{"compound": "HfTiSiGe", "space_group": "P1", "system": "Vac_Hf (q = 0) (next to 3 Ge and 4 Si), periodic cell with 32 atoms", "method": "r2SCAN+SOC", "density of states within about 0.4 eV of the Fermi level [states/eV per atom]": 0.421}